Computed values

## SiH2Cl2 adsorbed on hydroxylated MgO(111), with 13.1 bridging OH per nm², coverage 1.09 per nm², reacted: split into SiH2 (on O) and 2 × Cl (unbound), 2 Si-Cl bonds opened
ωB97M-V//r2SCAN+rVV10 results
remark: not checked against measurements; other products may be lower
reactive chemisorption energy, gas-phase reference (negative = exothermic): -0.85 eV

## XeF₂ on the bare copper (100) surface, coverage 0.99 per nm², reacted: split into Xe (on Cu) and 2 × F (on Cu), 2 Xe-F bonds opened
rev-vdW-DF2 results
remark: the same calculation in r2SCAN+rVV10 missed its lab check
reactive chemisorption energy, gas-phase reference (negative = exothermic): -4.70 eV

## HCOOH on hydroxylated β-Ga₂O₃(010) carrying 5.8 on-top and 5.8 bridging OH groups per square nanometre, coverage 0.73 per nm², reacted: split into CHO2 (on Ga) and H (on O), 1 O-H bond opened
HSE06-D3//r2SCAN+rVV10 results
remark: not checked against measurements; other products may be lower
reactive chemisorption energy, gas-phase reference (negative = exothermic): -1.27 eV

## MoO₂Cl₂ on Si(100)-(2×1) with each dimer atom capped by a single Br, coverage 0.85 per nm², reacted: MoO2Cl2Br (with Br from the surface, on Si)
r2SCAN+rVV10 results
remark: not checked against measurements; other products may be lower
reactive chemisorption energy, gas-phase reference (negative = exothermic): -0.46 eV

## SiH2(NHtBu)2 adsorbed on bare bixbyite In2O3(111), coverage 0.56 per nm², reacted: split into SiC8H21N2 (on In and O) and H (on O), 1 Si-H and 1 N-H bonds opened and 1 N-H bond formed
r2SCAN+rVV10 results
remark: not checked against measurements; electrons probably enter the slab's conduction band, so it's sensitive to the cell and method; other products may be lower
reactive chemisorption energy, gas-phase reference (negative = exothermic): -4.15 eV

## O₂ adsorbed on a bare GaP(110) slab, coverage 0.80 per nm², reacted: split into 2 × O (on Ga and P), 1 O-O bond opened
ωB97M-V//r2SCAN+rVV10 results
remark: the same calculation in r2SCAN+rVV10 missed its lab check; other products may be lower
reactive chemisorption energy, gas-phase reference (negative = exothermic): -5.10 eV

## NF₃ on defective single-layer MoS₂ (unsupported), with 1 in 16 S sites of the top S layer vacant, coverage 0.72 per nm², reacted: split into NF2 (unbound) and F (on Mo), 1 F-N bond opened
HSE06-D3//r2SCAN+rVV10 results
remark: not checked against measurements; other products may be lower
reactive chemisorption energy, gas-phase reference (negative = exothermic): -1.96 eV

## GaMe3 adsorbed on GaN(0001), with H on three in four of the top Ga atoms, coverage 0.95 per nm², reacted: split into GaC2H6 (on H) and CH3 (on Ga), 1 Ga-C bond opened
RPBE-D3//r2SCAN+rVV10 results
remark: not checked against measurements; the slab has an unscreened polarization field; other products may be lower
reactive chemisorption energy, gas-phase reference (negative = exothermic): -1.67 eV